Calculations on C7H9CuIN in C2/c with r²SCAN+rVV10 yield an occupation n_2p per C atom of 2.7, a centroid of the occupied C 2p PDOS (E_VBM = 0) of -6.19 eV, an occupation n_5p per I atom of 5.5 and a centroid of the occupied I 5p PDOS (E_VBM = 0) of -2.99 eV.
With DFT (r2SCAN), we obtain for the Mg-Pd-Cu compound Mg4PdCu3 in P4/mmm a Pd 4d PDOS at EF (states/eV/Pd atom) of 0.13 and a Cu 3d PDOS at EF (states/eV/Cu atom) of 0.058.